DFT results

Compound  Symmetry  Case  Theory  Remark  Result
gaseous TeBr(NH2)  -  name: amidobromotellurium  binary-encounter-Bethe (BEB) theory on Hartree-Fock orbitals with an ωB97M-V threshold  not checked against measurements  total cross section for ionization by electron impact at 10 eV 0.452 Å²; total cross section for ionization by electron impact at 12 eV 1.21 Å²; total cross section for ionization by electron impact at 15 eV 3.10 Å²; total cross section for ionization by electron impact at 20 eV 5.83 Å²; total cross section for ionization by electron impact at 30 eV 9.13 Å²; total cross section for ionization by electron impact at 50 eV 11.3 Å²
rupture of the Si–Ge bond of Si(GeH$_{3}$)(OH)$_{2}$-GeH$_{3}$ (a molecular model of SiGe) in water on attack by HO$_{2}$⁻ (whose O–O linkage stays intact)  -  explicit solvation by 3 further H2O, 1 mol dm⁻³ etchant, by an associative mechanism  ωB97M-V/C-PCM//B3LYP-D4  this method missed its lab check  product-complex free energy at 25 °C, referenced to the free reactants -94.3 kJ mol⁻¹
C$_{9}$H$_{8}$NO⁺ in water  -  singlet, protonated at phenolic O and ring N; ligand, in any protonation state: 8-hydroxyquinolinate  ωB97M-V/SMD//B3LYP-D4 with 12 explicit outer waters  -  average net IAO charge on all outer waters combined 0.16 e
O vacancy near the interface of amorphous HfO$_{2}$ on single-layer MoS$_{2}$  -  distance to interface 1 = 6.1 Å, in a-HfO$_{2}$, Hf coordination number 3  TASK  one site in one model; shallow levels aren't counted; includes a wider rearrangement of the stack; a lower structure may be missing  equilibrium defect charge for any Fermi-level position within the band gap of monolayer MoS$_{2}$ 2 e
bulk YF3  Pnma  etch reaction YF3(s) + TMEDA(g) → YF3(TMEDA)(g) (TMEDA = tetramethylethylenediamine)  r2SCAN+rVV10  -  ΔE$_{rxn}$ per atom removed (overall reaction) 2.48 eV
IGZO (InGaZnO$_{4}$)  P2/m  Fe on the Ga site, Ga and Zn ordered in rows, charge +1, spin 2, about Cs symmetry, nucleus: Zn with 4 O at 1.97 to 2.00 Å, 3.33 Å from the atom with the most spin, mean of 2 alike  PBEsol on HSE06 geometries  -  Voronoi spin population of the atom 0.014 electrons
gaseous Fe(CO)4(PH3)  -  name: tetracarbonyl(phosphine)iron  ωB97M-V//ωB97X-D3(BJ)  not checked against measurements  vertical electron detachment energy of the weakly bound anionic fragment complex 2.74 eV
gas-phase reaction InCl3 + H2S → InCl2(SH) + HCl  -  -  PBE0-D3(BJ)  not checked against measurements  reaction enthalpy change, ΔH$_{rxn}$ (298 K) 12.9 kJ mol⁻¹; entropy of reaction, ΔS$_{rxn}$ (T = 298 K, P = 1 bar) 6 J/(mol K)
planar-constrained hexagonal h-GaN with 25% of the cations replaced by Mg and 12.5% by Nb  -  fully relaxed, single Ga$_{30}$Mg$_{12}$Nb$_{6}$N$_{48}$ SQS  LDA  not checked against measurements  a-axis length 3.393 Å; lattice constant c 4.478 Å
antiparallel-stacked HfSe$_{2}$ bilayer (interlayer sliding, AbC AcB → AbC BaC)  -  +4% equibiaxial strain, bottom-up stacking notation, uppercase anions  optB86b-vdW  the same calculation in r2SCAN+rVV10 missed its lab check; sensitive to the choice of valence shells  domain wall width w$_{shear}$ (FK model) 4.29 nm
the gas-phase abstraction VOCl3 + SiH3 → VOCl2 + SiH3Cl  -  -  ωB97M-V//ωB97X-D3(BJ)  this method missed its lab check on transition metals' reaction enthalpies  enthalpy change from reactants to products at 298 K -173.6 kJ mol⁻¹; ΔG of reaction at 100 °C and 1 bar -180.4 kJ mol⁻¹; ΔG of reaction at 200 °C and 1 bar -181.7 kJ mol⁻¹; ΔG of reaction at 300 °C and 1 bar -182.8 kJ mol⁻¹; ΔG of reaction at 400 °C and 1 bar -183.9 kJ mol⁻¹
Al3Sc  Pm-3m  free-standing 1.02 nm thick (100) film, 5 atomic layers, both faces Al-terminated, with 6 Cl atoms/nm² adsorbed in an ordered layer on the top face  PBEsol on rescaled r2SCAN geometries  -  N(E$_{F}$) per atom of the conductor 0.296 states/(eV atom)
gaseous Al(iPr)  -  name: isopropylaluminium  B2GP-PLYP-D3(BJ)//ωB97X-D3(BJ)  -  vertical ionisation energy (VIE) 7.30 eV; ionization energy (adiabatic) 7.13 eV
Ir(111) with a terrace O coverage of 1.0 nm⁻²  -  etch step *Ir + *O → IrO(g) (the Ir is an adatom, and takes O from the terrace), 1.02 nm² surface cell  transition-state theory on r2SCAN+rVV10  not checked against measurements; a higher saddle may lie on the way; the products lie above the transition state  log10 of the barrier-crossing rate constant in s⁻¹ at 25 °C 2.0; log10 of the barrier-crossing rate constant in s⁻¹ at 250 °C 6.7; log10 of the barrier-crossing rate constant in s⁻¹ at 600 °C 9.3
amorphous TiO$_{2}$ with 4.1 OH/nm²  -  reaction [C5H7O2]* + Ru(tmm)(CO)3 → [C5H7O2]Ru(tmm)(CO)2* + CO (Ru(tmm)(CO)3 = tricarbonyl(trimethylenemethane)ruthenium) at a full inhibitor layer of acetylacetone (enol) (bound by Hacac + OH* → C5H7O2* + H2O; 2.0 per nm²), less one molecule per cell,, 1.46 nm² supercell  r2SCAN+rVV10  an unconfirmed saddle; one patch of a glass that a learned potential made  reacting Ru-O distance at the transition state 2.84 Å; reacting Ru-C distance at the transition state 2.82 Å
bare Mo(110) substrate  -  ordered monolayer of the thiol C12H10S (R-SH → RS* + ½ H2, R = biphenyl-4-yl), grafting density 4.77 molecules/nm², 2 per simulation cell  rev-vdW-DF2  this kind of calculation missed its lab check  height of the monolayer's topmost atom above that of the uncoated surface, excluding hydrogen atoms 10.5 Å
pair of neutral He and Ba atoms in vacuum  -  state: lowest found, energy reference: free atoms  scalar-relativistic ωB97M-V  not checked against measurements  interatomic potential at 2.4 Å 0.482 eV; interatomic potential at 2.6 Å 0.345 eV; interatomic potential at 2.8 Å 0.259 eV; interatomic potential at 3 Å 0.195 eV; interatomic potential at 3.25 Å 0.132 eV; interatomic potential at 3.5 Å 0.085 eV
4H-silicon carbide  P6$_{3}$mc  B interstitial, μ$_{tot}$(q = +2) = 1 μB, μ$_{tot}$(q = +1) = 0 μB  DD-r2SCAN + one-dimensional multiphonon theory with HSE06 coupling  other routes probably dominate; such values missed their lab check badly, and real capture can be far faster  hole capture cross-section σ$_{p}$ at 300 K via direct multiphonon emission, defect charge q = +1 before capture 5.1e-23 cm²
amorphous mixed oxide of indium, gallium and zinc in the atomic proportions 5:1:3  -  O atom (bonded to 3 In; 3.36 Å from the defect) at interstitial H (charge +1; as a hydroxyl; nearest metals In at 2.5 Å, In at 2.7 Å, Zn at 2.8 Å, In at 2.9 Å and In at 3.0 Å)  r²SCAN  such values missed their lab check; a learned potential made the glass  ¹⁷O quadrupolar coupling constant C_Q 6.12 MHz; quadrupole asymmetry parameter η 0.43
Cu2O(100) with 5.6 bridging OH per nm² (a model of copper's native oxide), carrying the product of O-H* + MoCl5 → O-MoCl4* + HCl  -  reaction MoCl4* + H2 → MoHCl3* + HCl, A = 1.43 nm², P = 10 Pa  transition-state theory on r2SCAN+rVV10  not checked against measurements; a lower path may exist  log10 of the site-normalised net rate (s⁻¹) at 150 °C, parallel reactions not considered -11.2; log10 of the site-normalised net rate (s⁻¹) at 250 °C, parallel reactions not considered -8.3; log10 of the site-normalised net rate (s⁻¹) at 350 °C, parallel reactions not considered -6.5; log10 of the site-normalised net rate (s⁻¹) at 450 °C, parallel reactions not considered -5.2
aqueous cleavage of the Zn-O bond of Zn(OH)(H2O)2-OIn(OH)2(H2O) (a cluster model of an oxide of In, Ga, Zn or Sn, such as IGZO or ITO) by H2O2 (keeping its O-O bond)  -  1 M etchant, 3 more waters treated explicitly, bond from the metal to the incoming group forms first  ωB97M-V/C-PCM//B3LYP-D4  this method missed its lab check; the change with temperature is unreliable; the metal has fewer neighbors than in many solids, so may react far more easily than its film; the metal may hold too few waters; ωB97M-V's barriers on metals are below measured ones; forms with a further bridge, which can be much lower, were left out  lg(k/s⁻¹) per bond from Eyring theory at 80 °C and c(etchant) = 1 mol/L 7.5
gas-phase dissociative electron attachment e⁻ + InMe2Cl → InMeCl⁻ + CH3  -  -  CCSD(T)//ωB97X-D3(BJ)  not checked against measurements  0 K thermochemical threshold energy 0.51 eV
Si vacancy on the Rh/Si-terminated (010) surface of MnP-type RhSi  -  non-reconstructed surface  r2SCAN + transition-state theory with r2SCAN vibrations  this method missed its lab check on pure metals' adatoms; a lower path may exist  log10 of the defect diffusivity along [100] in cm²/s at 300 °C -13.1; log10(δD_s / cm³ s⁻¹) at 100 °C along [100], stoichiometric crystal -37.7; log10(δD_s / cm³ s⁻¹) at 300 °C along [100], stoichiometric crystal -27.6; log10(δD_s / cm³ s⁻¹) at 400 °C along [100], stoichiometric crystal -24.8
the aqueous cleavage of the In-N bond of In(OH)2(H2O)-NHIn(OH)2(H2O) (a cluster model of InN) by OH⁻  -  3 further explicit waters, etchant at 1 mol/L, hydrolysis  LC-ωPBE-D3(BJ)/SMD//B3LYP-D4  this method missed its lab check; includes the metal's uptake of water; the metal may hold too few waters; forms with a further bridge, which can be much lower, were left out  G(reactant complex) − G(separated reactants) at 25 °C -38.7 kJ mol⁻¹; G(TS) − ΣG(isolated reactants) for In–N bond cleavage at 25 °C 17.5 kJ mol⁻¹; product-complex free energy at 25 °C, referenced to the free reactants -43.9 kJ mol⁻¹